Relaxed structures from a DFT study of a Ge vacancy near the interface of HfO2 on Ge(001)

They can include metastable forms and reference structures, such as a clean host or a free molecule. Learned potentials proposed many of the starting structures, and made any amorphous part.

A periodic cell (Ge87H4Hf37O86, charge -4), relaxed in r2SCAN:
214
Lattice="11.3521 0 0 0 11.3521 0 -0.0988 -0.4446 27.7928" pbc="T T T"
Ge 0.385 2.441 0.48
Ge 8.161 5.502 0.526
Ge 5.873 7.923 0.482
Ge 11.088 8.758 0.471
Ge 2.674 0.037 0.599
Ge 5.111 3.211 0.645
Ge 3.305 4.981 0.649
Ge 8.779 11.301 0.712
Ge 9.821 7.002 1.691
Ge 7.079 9.766 1.719
Ge 4.214 1.352 1.942
Ge 4.217 6.866 1.937
Ge 1.473 4.072 1.961
Ge 6.934 4.067 2.035
Ge 1.312 9.881 1.967
Ge 10.118 1.388 2.079
Ge 11.291 5.583 3.176
Ge 5.665 11.193 3.217
Ge 2.777 8.379 3.262
Ge 8.479 8.389 3.261
Ge 8.501 2.723 3.363
Ge 2.784 2.644 3.466
Ge 5.639 5.569 3.469
Ge 0.018 11.232 3.525
Ge 7.083 1.227 4.713
Ge 9.912 4.203 4.725
Ge 1.363 6.946 4.686
Ge 4.226 9.802 4.684
Ge 4.209 4.107 4.824
Ge 7.08 7.023 4.787
Ge 9.867 9.773 4.781
Ge 1.417 1.283 4.929
Ge 5.673 2.668 6.162
Ge 11.299 2.762 6.207
Ge 2.762 5.538 6.174
Ge 8.505 5.599 6.184
Ge 5.626 8.419 6.173
Ge 11.321 8.353 6.153
Ge 2.864 11.181 6.23
Ge 8.453 11.197 6.195
Ge 4.284 1.269 7.632
Ge 9.869 1.303 7.592
Ge 7.071 4.139 7.571
Ge 4.178 6.981 7.576
Ge 9.921 6.98 7.636
Ge 1.384 9.765 7.596
Ge 7.039 9.806 7.638
Ge 1.383 4.142 7.653
Ge 11.309 -0.132 8.98
Ge 2.828 2.676 9.023
Ge 8.474 2.74 9.023
Ge 5.613 5.547 8.979
Ge 2.771 8.353 9.049
Ge 8.507 8.428 9.037
Ge -0.007 5.587 9.064
Ge 5.646 11.2 9.09
Ge 1.461 1.175 10.418
Ge 9.935 4.133 10.448
Ge 7.027 6.999 10.381
Ge 7.084 1.315 10.466
Ge 4.217 4.138 10.451
Ge 4.144 9.817 10.47
Ge 10.002 9.771 10.498
Ge 1.323 7.015 10.553
Ge 8.626 -0.041 11.839
Ge 0.064 2.65 11.776
Ge 8.461 5.602 11.794
Ge 5.536 8.332 11.828
Ge 5.611 2.676 11.887
Ge 2.836 5.609 11.867
Ge 2.495 10.897 11.99
Ge 0.243 8.662 12.143
Ge 7.012 9.956 13.042
Ge 4.01 1.187 13.093
Ge 7.167 4.078 13.231
Ge 1.349 4.158 13.23
Ge 9.896 7.047 13.234
Ge 10.157 1.247 13.375
Ge 3.888 7.233 13.421
Ge 5.662 5.716 14.251
Ge 10.794 5.102 14.427
Ge 5.612 -0.005 14.462
Ge 9.172 3.216 14.537
Ge 8.103 8.349 14.491
Ge 2.669 2.584 14.618
O 6.694 7.198 14.724
Ge 0.444 0.104 15.116
Ge 1.365 8.867 15.053
H 6.456 0.997 15.312
O 4.892 10.19 15.546
O 1.554 1.536 15.696
O 3.732 3.107 15.895
H 11.226 5.354 15.862
O 5.702 5.287 16.027
O 2.804 8.557 16.174
O 7.871 8.784 16.248
O 8.919 2.926 16.347
O 2.951 5.732 16.305
O 10.734 0.073 16.609
O 0.377 8.374 16.552
O 8.392 5.888 16.656
Hf 6.519 7.118 16.846
O 8.027 0.401 17.288
Hf 4.083 9.815 17.316
O 4.311 0.699 17.443
O 5.869 3.042 17.436
Hf 7.576 4.137 17.412
Hf 4.04 4.485 17.358
Hf 1.958 7.077 17.399
O 4.901 7.957 17.47
O 2.073 10.693 17.452
Hf 2.428 1.32 17.801
Hf 6.236 1.135 17.937
O 0.252 5.937 17.888
Hf 9.797 1.512 17.999
O 2.199 3.365 17.985
Hf 8.145 9.845 18.097
Hf 0.237 10.027 18.145
Hf 9.702 6.729 18.157
O 6.09 10.286 18.249
O 9.935 8.734 18.264
O 5.946 5.548 18.387
O 7.681 7.653 18.539
O 0.495 1.083 18.698
O 8.097 2.523 18.838
O 10.529 3.419 18.803
O 2.854 5.719 18.817
O 1.678 8.416 18.944
O 9.707 -0.301 18.969
O 8.456 5.105 18.964
Hf 0.915 4.359 19.13
O 3.892 9.885 19.493
O 2.845 1.145 19.846
O 5.781 0.996 19.862
O 4.255 3.744 19.866
Hf 6.851 6.388 19.931
O 10.132 6.63 20.077
O 7.73 10.104 20.138
O 0.437 10.288 20.168
Hf 9.094 3.725 20.413
Hf 5.679 10.222 20.438
O 6.011 8.135 20.514
O 1.245 3.009 20.713
Hf 2.403 9.12 20.713
Hf 0.925 0.973 20.799
O 10.148 1.635 20.845
Hf 3.414 5.448 20.764
Hf 4.423 2.08 20.883
O 1.259 5.544 20.878
Hf 9.51 10.468 21.027
O 7.872 5.249 21.25
O 3.369 7.38 21.263
O 5.379 5.765 21.442
O 10.482 4.391 21.719
Hf 10.921 6.724 21.86
O 9.508 8.653 21.942
O 4.193 9.569 21.99
O 1.981 10.845 22.004
O 8.095 2.952 22.098
O 0.892 8.288 22.098
O 5.415 0.331 22.237
O 8.335 0.148 22.424
Hf 5.168 7.759 22.357
O 10.853 -0.171 22.462
O 3.174 1.76 22.457
O 5.325 3.132 22.543
Hf 0.983 3.999 22.516
O 3.015 4.436 22.485
Hf 6.781 4.478 22.735
Hf 9.606 1.753 22.84
O 6.742 9.186 22.824
O 0.356 2.092 23.211
Hf 3.627 -0.125 23.261
O 6.768 6.674 23.321
O 9.516 6.443 23.351
Hf 0.611 9.797 23.423
O 0.695 5.788 23.488
Hf 8.384 8.205 23.669
Hf 6.738 -0.247 23.765
Hf 3.774 3.241 23.945
O 2.474 9.778 24.23
O 4.602 7.493 24.295
O 9.557 3.386 24.418
O 10.383 8.974 24.486
O 1.784 3.699 24.599
O 4.973 10.468 24.649
O 9.568 0.945 24.745
O 7.347 4.596 24.683
O 6.965 1.541 24.798
O 4.804 4.726 24.82
O 3.014 1.41 24.885
O 8.05 9.925 24.903
Hf 9.313 5.377 25.042
O 0.407 -0.228 25.135
Hf 1.035 1.711 25.138
Hf 6.057 6.289 25.252
Hf 1.416 5.71 25.417
O 8.1 7.02 25.462
Hf 3.658 8.838 25.56
Hf 9.82 10.528 25.643
O 2.19 7.489 25.721
Hf 8.463 2.313 25.768
O 10.961 5.709 26.117
O 11.106 2.391 26.633
O 5.232 7.795 26.633
O 8.624 4.099 26.937
O 2.516 4.866 26.894
H 0.292 7.958 26.94
O 8.576 0.528 27.038
H 5.488 2.373 27.026
O 3.343 9.944 27.206
O 1.545 0.863 27.579
O 6.687 6.02 27.574
O 9.882 9.703 27.619

A periodic cell (Ge87H4Hf37O86, charge +1, net moment 1 μB), relaxed in r2SCAN:
214
Lattice="11.3521 0 0 0 11.3521 0 -0.0988 -0.4446 27.7928" pbc="T T T"
Ge 0.404 2.438 0.537
Ge 5.939 7.905 0.5
Ge 11.187 8.732 0.535
Ge 2.697 0.058 0.612
Ge 3.375 4.986 0.616
Ge 8.237 5.5 0.551
Ge 5.194 3.218 0.663
Ge 8.86 11.26 0.735
Ge 9.893 7 1.73
Ge 7.139 9.761 1.737
Ge 4.269 1.363 1.937
Ge 1.535 4.104 1.947
Ge 4.266 6.872 1.949
Ge 1.382 9.901 2.025
Ge 10.154 1.377 2.123
Ge 7.009 4.076 2.061
Ge 0.016 5.599 3.2
Ge 5.729 11.216 3.221
Ge 2.862 8.403 3.302
Ge 8.552 8.405 3.281
Ge 8.564 2.739 3.401
Ge 2.857 2.678 3.453
Ge 5.712 5.589 3.476
Ge 0.085 11.255 3.57
Ge 7.133 1.254 4.733
Ge 1.432 6.972 4.711
Ge 4.314 9.838 4.72
Ge 4.283 4.13 4.824
Ge 9.99 4.226 4.751
Ge 7.157 7.044 4.797
Ge 9.932 9.795 4.806
Ge 1.5 1.326 4.937
Ge 5.74 2.709 6.18
Ge 0.04 2.801 6.221
Ge 2.859 5.573 6.173
Ge 8.583 5.634 6.205
Ge 0.044 8.389 6.177
Ge 5.732 8.453 6.192
Ge 8.524 11.239 6.199
Ge 2.941 11.226 6.251
Ge 9.95 1.346 7.58
Ge 7.147 4.179 7.588
Ge 4.281 7.016 7.569
Ge 1.468 9.8 7.612
Ge 4.36 1.318 7.657
Ge 1.481 4.191 7.651
Ge 9.995 7.024 7.663
Ge 7.138 9.851 7.657
Ge 0.019 -0.089 8.969
Ge 2.908 2.736 9.049
Ge 8.578 2.792 9.012
Ge 5.706 5.611 8.998
Ge 2.89 8.387 9.034
Ge 5.744 -0.1 9.096
Ge 0.098 5.633 9.059
Ge 8.604 8.49 9.087
Ge 1.483 1.244 10.395
Ge 7.208 1.356 10.441
Ge 10.032 4.2 10.426
Ge 7.108 7.065 10.419
Ge 4.308 4.21 10.468
Ge 1.425 7.092 10.533
Ge 4.219 9.875 10.462
Ge 10.083 9.867 10.546
Ge 0.12 2.708 11.786
Ge 5.729 2.719 11.815
Ge 8.654 5.735 11.768
Ge 8.667 0.012 11.919
Ge 2.792 5.572 11.9
Ge 5.705 8.524 11.862
Ge 2.579 11.001 11.927
Ge 0.375 8.753 12.077
Ge 4.171 1.254 13.041
Ge 7.383 4.078 13.066
Ge 4.287 6.987 13.241
Ge 7.117 10.037 13.23
Ge 1.379 4.132 13.316
Ge 10.116 7.141 13.284
Ge 10.142 1.408 13.414
Ge 6.07 5.661 14.231
Ge 5.509 -0.045 14.548
Ge 10.893 5.173 14.524
Ge 8.363 8.43 14.537
Ge 2.761 2.514 14.567
Ge 9.184 3.369 14.561
O 6.958 7.226 14.691
O 1.893 1.058 15.313
Ge 0.121 0.621 15.386
O 4.496 10.203 15.444
H 6.234 0.926 15.525
Ge 3.667 7.493 15.577
O 5.879 5.283 15.985
H -0.032 5.391 15.965
O 11.034 10.449 16.075
O 3.358 3.034 16.156
O 8.654 3.058 16.291
O 3.026 5.956 16.34
O 8.11 8.789 16.313
O 2.472 8.518 16.408
O 8.404 5.939 16.728
Hf 6.734 7.158 16.812
O 4.895 8.007 16.806
O -0.027 1.699 16.857
O 7.884 0.501 17.195
O 11.155 7.971 17.154
O 4.2 0.725 17.378
Hf 3.897 9.986 17.378
O 5.615 3.124 17.51
Hf 7.369 4.245 17.456
Hf 2.345 1.465 17.592
Hf 3.919 4.438 17.617
Hf 1.573 7.004 17.619
O 1.945 10.828 17.619
Hf 9.504 1.737 17.83
Hf 6.123 1.196 17.948
O 0.073 5.67 18.011
Hf 0.133 9.849 18.036
O 2.028 3.438 18.142
Hf 8.119 9.986 18.115
Hf 9.695 6.925 18.247
O 6.017 10.312 18.156
O 5.819 5.697 18.352
O 9.872 -0.106 18.519
O 7.626 7.727 18.555
O 7.809 2.576 18.805
O 2.773 5.805 18.854
O 10.334 3.228 18.982
O 8.294 5.111 19.02
O 1.562 8.416 19.017
O 9.768 8.943 18.985
Hf 0.663 4.253 19.344
O 3.893 9.826 19.466
O 2.588 1.219 19.674
O 5.547 0.983 19.833
O 4.124 3.817 19.751
Hf 6.782 6.39 19.981
O 10.078 6.542 20.112
O 7.743 10.414 20.073
O 0.412 10.572 20.072
Hf 8.89 3.717 20.502
O 6.039 8.175 20.539
Hf 5.681 10.25 20.499
Hf 4.181 2.101 20.77
O 1.15 2.937 20.833
Hf 3.289 5.486 20.819
Hf 2.402 9.137 20.762
O 1.161 5.53 20.937
Hf 9.661 10.369 20.911
O 10.127 1.377 20.957
Hf 0.928 0.927 21.208
O 7.711 5.194 21.329
O 3.308 7.399 21.314
O 5.273 5.781 21.43
O 10.388 4.339 21.657
Hf 10.85 6.746 21.885
O 9.476 8.593 21.921
O 0.852 8.279 22.017
O 4.217 9.568 21.953
O 2.009 10.724 22.081
O 8.004 2.876 22.151
O 5.445 0.289 22.278
O 3.02 1.639 22.342
O 5.169 3.049 22.42
Hf 5.149 7.75 22.406
O 8.39 -0.042 22.478
O 2.872 4.354 22.451
O 10.909 10.959 22.523
Hf 0.822 3.974 22.608
Hf 6.622 4.393 22.83
Hf 9.46 1.589 22.883
O 6.72 9.156 22.859
O 0.341 1.95 23.138
Hf 3.671 -0.172 23.328
O 9.462 6.409 23.342
O 6.736 6.646 23.316
O 0.619 5.788 23.537
Hf 0.668 9.631 23.53
Hf 8.377 8.185 23.669
Hf 6.78 -0.288 23.8
Hf 3.665 3.182 23.881
O 2.594 9.634 24.191
O 4.59 7.44 24.324
O 9.714 3.399 24.441
O 4.899 4.635 24.546
O 10.402 8.846 24.518
O 7.422 1.499 24.65
O 1.676 3.626 24.607
O 7.392 4.583 24.695
O 5.015 10.488 24.717
O 9.954 0.932 24.83
O 2.925 1.34 24.787
O 8.111 9.9 24.924
Hf 0.884 1.579 25.13
Hf 9.328 5.371 25.052
Hf 6.097 6.257 25.249
O 0.547 10.914 25.236
Hf 1.392 5.675 25.458
O 8.074 7.013 25.456
Hf 3.665 8.768 25.637
Hf 9.889 10.427 25.681
O 2.161 7.461 25.757
Hf 8.776 2.289 25.864
O 10.961 5.695 26.185
O 11.032 2.343 26.699
O 5.263 7.742 26.653
O 2.675 4.834 26.809
O 8.681 0.453 27.038
H 5.58 2.394 27.042
O 8.681 4.098 26.952
H 0.433 7.936 27.024
O 3.327 9.936 27.222
O 1.539 0.869 27.598
O 6.754 6.004 27.608
O 9.965 9.648 27.663

A periodic cell (Ge87H4Hf37O86, charge +2), relaxed in r2SCAN:
214
Lattice="11.3521 0 0 0 11.3521 0 -0.0988 -0.4446 27.7928" pbc="T T T"
Ge 0.357 2.402 0.507
Ge 5.891 7.898 0.523
Ge 11.136 8.727 0.501
Ge 2.664 0.027 0.644
Ge 5.163 3.182 0.644
Ge 3.345 4.948 0.557
Ge 8.181 5.482 0.568
Ge 8.808 11.262 0.706
Ge 9.848 6.999 1.711
Ge 7.101 9.758 1.724
Ge 4.234 1.349 1.938
Ge 1.49 4.092 1.891
Ge 4.205 6.837 1.922
Ge 1.338 9.859 2.016
Ge 10.098 1.373 2.097
Ge 6.958 4.046 2.061
Ge 11.333 5.587 3.16
Ge 5.694 11.203 3.209
Ge 2.82 8.366 3.287
Ge 8.51 8.399 3.259
Ge 2.809 2.683 3.419
Ge 8.523 2.721 3.392
Ge 5.658 5.569 3.454
Ge 0.033 11.24 3.527
Ge 7.086 1.241 4.72
Ge 9.953 4.224 4.717
Ge 1.387 6.947 4.691
Ge 4.269 9.82 4.691
Ge 4.228 4.122 4.803
Ge 7.107 7.035 4.759
Ge 9.884 9.793 4.777
Ge 1.445 1.321 4.884
Ge 0.005 8.384 6.133
Ge 5.691 2.699 6.15
Ge 0 2.791 6.18
Ge 2.819 5.556 6.165
Ge 8.541 5.628 6.163
Ge 5.695 8.439 6.164
Ge 2.886 11.221 6.196
Ge 8.484 11.226 6.178
Ge 9.901 1.356 7.537
Ge 7.094 4.184 7.538
Ge 4.241 7.017 7.54
Ge 4.291 1.309 7.604
Ge 1.433 4.173 7.627
Ge 9.951 7.033 7.608
Ge 1.419 9.804 7.56
Ge 7.085 9.844 7.632
Ge -0.025 -0.081 8.917
Ge 5.674 -0.104 9.043
Ge 2.879 2.721 9.038
Ge 8.521 2.795 8.958
Ge 0.048 5.631 9.001
Ge 5.672 5.605 8.97
Ge 2.846 8.399 8.985
Ge 8.572 8.473 9.059
Ge 1.396 1.267 10.364
Ge 7.113 1.372 10.359
Ge 4.269 4.221 10.446
Ge 9.959 4.235 10.355
Ge 7.072 7.059 10.391
Ge 4.155 9.879 10.43
Ge 1.386 7.099 10.46
Ge 10 9.922 10.487
Ge 0.039 2.76 11.714
Ge 8.554 0.053 11.842
Ge 5.703 2.734 11.798
Ge 8.61 5.718 11.764
Ge 5.656 8.511 11.814
Ge 2.754 5.598 11.86
Ge 2.519 11.02 11.897
Ge 0.305 8.754 11.955
Ge 4.107 1.309 13.026
Ge 7.414 4.011 13.116
Ge 1.325 4.16 13.236
Ge 4.291 6.972 13.205
Ge 10.094 7.16 13.234
Ge 7.031 10.049 13.155
Ge 10.049 1.43 13.286
O 11.117 0.285 14.131
Ge 6.06 5.616 14.223
Ge 5.467 -0.007 14.526
Ge 10.873 5.201 14.503
Ge 8.321 8.458 14.454
Ge 2.817 2.708 14.566
O 7.027 7.166 14.645
Ge 9.243 3.314 14.684
Ge 1.346 -0.208 14.825
O 4.385 10.263 15.375
H 6.296 0.839 15.543
Ge 3.713 7.581 15.515
O 1.932 1.466 15.596
O 3.926 3.566 15.572
H 0.027 5.503 15.903
O 5.964 5.313 15.997
O 8.137 8.836 16.233
O 3.086 6.051 16.259
O 8.819 3.041 16.412
O 2.549 8.539 16.456
O 8.538 5.956 16.749
O 5.016 8.072 16.678
Hf 6.823 7.136 16.779
O 11.199 7.993 17.202
O 4.23 0.712 17.414
Hf 4.149 4.525 17.375
Hf 4.02 9.984 17.373
O 5.766 3.137 17.487
Hf 7.544 4.191 17.503
O 1.913 10.727 17.531
O 7.966 0.61 17.574
Hf 1.69 6.955 17.632
Hf 2.294 1.356 17.837
O 2.432 3.411 17.805
O 10.103 11.028 17.843
Hf 6.13 1.218 18.011
O 0.195 5.65 18.03
Hf 8.192 9.965 18.067
O 6.054 10.295 18.096
Hf 0.246 9.728 18.223
O 0.384 1.818 18.294
O 5.813 5.757 18.314
Hf 9.755 6.87 18.318
Hf 9.673 1.641 18.519
O 7.663 7.784 18.52
O 2.939 5.766 18.753
O 7.912 2.749 19.005
O 10.266 3.602 19.046
O 8.239 5.303 19.036
Hf 0.861 3.996 19.063
O 1.644 8.309 19.108
O 9.802 8.916 19.15
O 3.913 9.809 19.477
O 2.691 1.096 19.848
O 5.631 0.956 19.882
O 4.186 3.726 19.873
Hf 6.731 6.462 19.954
O 7.793 10.384 20.04
O 0.371 10.488 20.1
O 10.077 6.376 20.193
O 6.018 8.214 20.549
Hf 5.683 10.248 20.51
O 10.024 1.229 20.585
Hf 8.993 4.125 20.563
O 1.084 2.875 20.751
O 1.241 5.342 20.765
Hf 3.329 5.421 20.751
Hf 2.46 9.073 20.835
Hf 4.317 2.069 20.924
Hf 9.6 10.161 21
Hf 0.919 0.883 21.111
O 7.732 5.446 21.411
O 5.302 5.79 21.446
O 3.314 7.345 21.364
O 10.419 4.444 21.924
Hf 10.867 6.683 21.979
O 0.811 8.296 22.017
O 9.42 8.47 22.001
O 4.211 9.556 21.989
O 8.086 3.012 22.091
O 1.981 10.737 22.092
O 5.38 0.305 22.282
O 8.333 -0.008 22.438
O 3.028 1.688 22.425
Hf 5.142 7.73 22.443
O 10.838 -0.359 22.467
Hf 0.922 3.967 22.499
O 2.973 4.348 22.45
O 5.249 3.036 22.555
Hf 9.43 1.604 22.777
Hf 6.659 4.451 22.839
O 6.717 9.143 22.876
O 0.256 1.954 23.003
Hf 3.609 -0.151 23.377
O 0.808 5.841 23.443
O 6.714 6.649 23.412
O 9.528 6.415 23.489
Hf 0.629 9.672 23.519
Hf 6.735 -0.301 23.804
Hf 8.336 8.136 23.783
Hf 3.669 3.193 23.942
O 2.534 9.634 24.215
O 4.556 7.445 24.347
O 9.675 3.382 24.475
O 1.631 3.609 24.533
O 10.377 8.883 24.527
O 7.284 1.504 24.637
O 4.85 4.667 24.646
O 9.826 0.941 24.726
O 7.362 4.552 24.723
O 4.976 10.491 24.723
O 2.85 1.339 24.833
O 8.073 9.904 24.938
Hf 0.8 1.65 25.035
Hf 9.303 5.331 25.146
O 0.479 -0.368 25.175
Hf 6.035 6.236 25.316
Hf 1.432 5.683 25.4
O 8.052 6.984 25.542
Hf 3.637 8.775 25.658
Hf 9.856 10.472 25.668
Hf 8.661 2.284 25.813
O 2.159 7.457 25.825
O 11.011 5.657 26.142
O 11.002 2.289 26.659
O 2.691 4.755 26.725
O 5.233 7.752 26.674
O 8.64 0.462 27.007
H 5.567 2.35 27.031
O 8.655 4.079 26.977
H 0.366 7.928 26.984
O 3.317 9.934 27.244
O 1.477 0.796 27.648
O 6.684 5.975 27.629
O 9.931 9.666 27.646

A periodic cell (Ge87H4Hf37O86), relaxed in r2SCAN:
214
Lattice="11.3521 0 0 0 11.3521 0 -0.0988 -0.4446 27.7928" pbc="T T T"
Ge 0.351 2.417 0.499
Ge 5.885 7.905 0.517
Ge 11.124 8.74 0.511
Ge 2.655 0.047 0.631
Ge 3.338 4.965 0.572
Ge 8.172 5.489 0.56
Ge 5.153 3.204 0.653
Ge 8.804 11.275 0.708
Ge 9.832 7.008 1.717
Ge 7.094 9.768 1.727
Ge 4.226 1.362 1.939
Ge 1.48 4.102 1.897
Ge 4.198 6.859 1.928
Ge 1.326 9.886 2.011
Ge 10.097 1.388 2.097
Ge 6.951 4.066 2.067
Ge 11.322 5.6 3.174
Ge 5.686 11.217 3.22
Ge 2.804 8.395 3.291
Ge 8.502 8.413 3.274
Ge 2.801 2.692 3.43
Ge 8.517 2.737 3.399
Ge 5.65 5.59 3.465
Ge 0.025 11.256 3.541
Ge 7.093 1.249 4.733
Ge 9.95 4.226 4.735
Ge 1.378 6.97 4.699
Ge 4.261 9.835 4.703
Ge 4.224 4.136 4.817
Ge 7.1 7.048 4.78
Ge 9.881 9.803 4.798
Ge 1.445 1.328 4.903
Ge 5.687 2.708 6.163
Ge 0.002 2.798 6.208
Ge 2.806 5.586 6.17
Ge 8.539 5.641 6.179
Ge -0.003 8.398 6.163
Ge 5.679 8.46 6.18
Ge 2.88 11.231 6.224
Ge 8.479 11.235 6.211
Ge 4.299 1.317 7.632
Ge 9.927 1.338 7.579
Ge 1.439 4.192 7.641
Ge 7.103 4.182 7.556
Ge 4.227 7.039 7.569
Ge 9.947 7.033 7.64
Ge 1.419 9.81 7.605
Ge 7.08 9.845 7.664
Ge -0.009 -0.094 8.997
Ge 2.873 2.745 9.038
Ge 8.536 2.792 8.974
Ge 0.056 5.648 9.03
Ge 5.664 5.62 8.965
Ge 2.827 8.407 9.049
Ge 5.654 -0.106 9.085
Ge 8.566 8.49 9.08
Ge 1.473 1.261 10.406
Ge 7.138 1.361 10.375
Ge 9.978 4.22 10.377
Ge 7.076 7.044 10.402
Ge 4.297 4.22 10.45
Ge 1.353 7.105 10.531
Ge 4.143 9.891 10.512
Ge 10.053 9.83 10.564
Ge 0.062 2.746 11.718
Ge 8.574 0.014 11.827
Ge 5.776 2.776 11.802
Ge 8.592 5.691 11.771
Ge 5.67 8.505 11.836
Ge 2.748 5.573 11.855
Ge 2.593 11.119 12.033
Ge 0.345 8.74 12.149
Ge 4.222 1.363 13.004
Ge 7.451 4.009 13.144
Ge 4.299 6.938 13.199
Ge 10.081 7.09 13.196
Ge 7.078 10.019 13.19
Ge 10.066 1.387 13.268
Ge 1.365 4.114 13.264
O 11.074 0.231 14.162
Ge 6.072 5.594 14.242
Ge 5.505 -0.012 14.514
Ge 2.886 2.671 14.549
Ge 10.906 5.172 14.485
Ge 8.352 8.398 14.459
Ge 1.372 11.04 14.641
Ge 9.301 3.273 14.695
O 6.984 7.174 14.674
O 4.396 10.276 15.374
Ge 3.712 7.566 15.505
H 6.306 0.81 15.585
O 1.981 1.415 15.552
O 3.938 3.552 15.617
H 0.052 5.513 15.881
O 5.991 5.287 16.029
O 3.098 6.045 16.29
O 8.145 8.812 16.252
O 2.541 8.525 16.446
O 8.874 3.012 16.453
O 5.002 8.072 16.684
O 8.534 5.954 16.752
Hf 6.802 7.135 16.789
O 11.185 7.987 17.194
Hf 4.002 9.976 17.347
O 4.219 0.707 17.413
Hf 4.139 4.507 17.389
O 5.781 3.134 17.514
Hf 7.562 4.179 17.475
O 7.959 0.601 17.569
Hf 1.666 6.946 17.615
O 1.925 10.7 17.558
Hf 2.264 1.347 17.73
O 2.415 3.398 17.795
O 10.095 11.025 17.848
Hf 6.116 1.201 17.986
O 0.166 5.653 18.04
Hf 8.187 9.958 18.057
O 6.048 10.285 18.105
Hf 0.243 9.727 18.199
O 0.379 1.812 18.282
O 5.75 5.789 18.339
Hf 9.738 6.868 18.312
Hf 9.669 1.656 18.477
O 7.653 7.775 18.534
O 2.849 5.717 18.77
O 7.929 2.746 19.015
O 8.208 5.288 19.024
O 10.278 3.604 19.052
Hf 0.875 4.008 19.059
O 1.629 8.293 19.098
O 9.798 8.911 19.146
O 3.908 9.8 19.468
O 2.677 1.105 19.813
O 5.625 0.958 19.867
O 4.168 3.74 19.858
Hf 6.713 6.455 19.95
O 7.788 10.378 20.038
O 0.377 10.476 20.086
O 10.038 6.364 20.196
Hf 8.976 4.109 20.547
Hf 5.679 10.245 20.488
O 10.037 1.231 20.577
O 6.011 8.212 20.551
O 1.1 2.893 20.748
O 1.205 5.371 20.802
Hf 3.305 5.428 20.758
Hf 2.448 9.082 20.811
Hf 4.283 2.064 20.875
Hf 9.601 10.163 20.982
Hf 0.929 0.891 21.07
O 3.305 7.353 21.347
O 7.706 5.422 21.402
O 5.278 5.79 21.455
O 10.401 4.414 21.923
Hf 10.873 6.669 21.96
O 0.804 8.291 22.011
O 9.416 8.477 21.992
O 4.2 9.556 21.979
O 8.075 2.996 22.09
O 1.972 10.739 22.074
O 5.381 0.296 22.269
O 8.329 0.002 22.434
O 3.026 1.68 22.405
O 2.957 4.346 22.445
Hf 5.133 7.733 22.438
O 5.234 3.029 22.525
Hf 0.904 3.963 22.509
O 10.833 10.99 22.454
Hf 9.447 1.606 22.753
Hf 6.642 4.439 22.834
O 6.711 9.14 22.874
O 0.267 1.945 23.004
Hf 3.608 -0.158 23.352
O 6.71 6.651 23.405
O 0.792 5.831 23.455
O 9.525 6.413 23.473
Hf 0.617 9.674 23.504
Hf 6.731 -0.296 23.792
Hf 8.335 8.136 23.768
Hf 3.671 3.184 23.919
O 2.524 9.638 24.203
O 4.546 7.441 24.34
O 9.665 3.381 24.463
O 1.635 3.606 24.537
O 10.369 8.886 24.52
O 4.855 4.662 24.616
O 9.8 0.939 24.709
O 7.238 1.503 24.663
O 7.358 4.551 24.717
O 4.968 10.485 24.707
O 2.857 1.336 24.817
O 8.064 9.903 24.93
Hf 0.813 1.644 25.041
Hf 9.3 5.327 25.133
O 0.467 -0.365 25.165
Hf 6.033 6.237 25.309
Hf 1.428 5.681 25.408
O 8.05 6.983 25.529
Hf 3.63 8.782 25.65
Hf 9.842 10.478 25.662
Hf 8.643 2.285 25.802
O 2.153 7.46 25.815
O 11.003 5.651 26.14
O 10.995 2.293 26.643
O 2.691 4.768 26.731
O 5.227 7.76 26.662
O 8.634 0.469 27
H 5.554 2.384 27.034
O 8.646 4.08 26.968
H 0.339 7.93 26.989
O 3.304 9.951 27.225
O 1.485 0.829 27.617
O 6.671 5.977 27.608
O 9.92 9.675 27.636
